Computed values

Zn2W3O8 (#160)
functional: DFT-r2SCAN
shear modulus: 62 GPa
tensile modulus: 165 GPa

K6Ni7F21 (#148)
functional: r2SCAN+U
ΔEf: -2.57 eV per atom